We ran SCAN+rVV10 on K2P2O5F2 (space group C2/c) and found that its theoretical maximum bandgap in the neighbourhood of the Fermi energy is 5.648 eV and its theoretical E<sub>LUMO</sub> − E<sub>HOMO</sub> is 5.648 eV.

When FeRu<sub>3</sub>Al<sub>12</sub> (space group No. 38) is calculated with hybrid DFT (HSE06), the median energy of optical excitations is 3.653 eV and the ΔH<sub>mix</sub> relative to FeAl<sub>3</sub> (P42/mnm) and RuAl<sub>3</sub> (P42/mnm) is 3.443 meV/atom.

When LuCu2Si2 (space group I4/mmm) is calculated with DFT (PBEsol), the near-Fermi-level density of states (DOS, window half-width ≈ 0.4 eV) is 0.216 states/eV per atom.

When a neutral Te monovacancy (next to 3 Ge) in Ge<sub>2</sub>Bi<sub>2</sub>STe<sub>4</sub> (space group No. 160) (supercell size: 36 atoms, reference: pure elements) is calculated with SevenNet-l3i5 (machine-learned potential) (remark: doubtful: it includes the strain energy of another functional's geometry), the defect formation enthalpy ΔH<sub>f</sub> is 1.43 eV.

When LaPt<sub>2</sub>Si<sub>2</sub> (space group No. 69) is calculated with r2SCAN+SOC (remark: doubtful: it relaxed to a cell whose proportions differ from the given one's by over 8%), the near-Fermi-level density of states (DOS, window half-width ≈ 0.4 eV) is 0.496 states/eV per atom.

We ran DFT (r2SCAN) on a neutral As-on-Sb antisite (site 3 of 5) in In2Al6As3Sb5 (space group R3m) (48-atom cell, from the pure elements) (remark: doubtful: it includes the strain energy of another functional's geometry) and found that its defect formation enthalpy ΔH<sub>f</sub> is -0.59 eV.

We ran DFT (r2SCAN) on Pb<sub>2</sub>Ti<sub>4</sub>O<sub>9</sub>Cl<sub>2</sub> (space group No. 12) and found that its formation energy per atom is -2.70 eV atom⁻¹.

When Li incorporated on the In sublattice in monoclinic InNbO<sub>4</sub> (1/8 substitution) is calculated with hybrid DFT (HSE06), the theoretical maximum bandgap in the neighbourhood of the Fermi energy is 2.946 eV, the theoretical E<sub>LUMO</sub> − E<sub>HOMO</sub> is 1.939 eV, the net magnetic moment of the simulation cell (spin only) is 2 μ_B and the maximum local spin moment is 0.819 μ_B.

When F incorporated on the N sublattice (site 2 of 6) in HfZrTi<sub>4</sub>N<sub>6</sub> (space group No. 156) (1/24 substitution) is calculated with DFT (PBEsol), the near-Fermi-level density of states (DOS, window half-width ≈ 0.4 eV) is 0.399 states/eV per atom.

When I incorporated on the Te sublattice (site 1 of 2) in ordered HgS<sub>0.4</sub>Te<sub>0.6</sub> (space group No. 22) (1/9 substitution) is calculated with hybrid DFT (HSE06), the substitution energy E<sub>sub</sub> is 0.24 eV.

When a neutral Se monovacancy in Fr<sub>4</sub>TiSe<sub>4</sub> (space group No. 121) (supercell of 36 atoms) is calculated with DFT (r2SCAN), the average outward movement of the atoms coordinating the defect site is 0.378 Å and the maximum atomic displacement in the host lattice is 0.378 Å.

We ran DFT (PBEsol) on the (0 1 0) surface of CaMnF<sub>6</sub> (space group No. 12) (14.3 Å thick film) and found that its theoretical band-gap energy is 0.91 eV.

We ran DFT (r2SCAN) on a neutral Br monovacancy (site 1 of 3) in Rb<sub>3</sub>Mn<sub>2</sub>Br<sub>7</sub> (space group No. 139) (supercell of 24 atoms) (remark: not the ground state; doubtful: the moment doesn't fit the electron count, so bands are partly filled on this k-mesh) and found that its net magnetic moment of the simulation cell (spin only) is 19.22 μ_B and its maximum local spin moment is 4.462 μ_B.

When O incorporated on the F sublattice in HgGeF<sub>6</sub> (space group No. 148) (1/24 substitution) is calculated with hybrid DFT (HSE06), the unit-cell parameter a is 5.333 Å, the c lattice constant is 14.23 Å, the average distance from the impurity site to its closest neighbour is 1.895 Å and the volume change per atom is 0.219 %.

We ran r2SCAN+SOC on a neutral Ca monovacancy (12-fold site) in Ca<sub>2</sub>La<sub>2</sub>Ru (space group No. 123) (supercell of 30 atoms) and found that its near-Fermi-level density of states (DOS, window half-width ≈ 0.4 eV) is 0.932 states/eV per atom.

We ran MS1 on the (1 0 0) surface of ordered Hf<sub>0.8</sub>Ti<sub>0.2</sub>N (space group No. 87) (3.5 Å thick film) and found that its E<sub>vac</sub> − E<sub>F</sub> is 2.59 eV.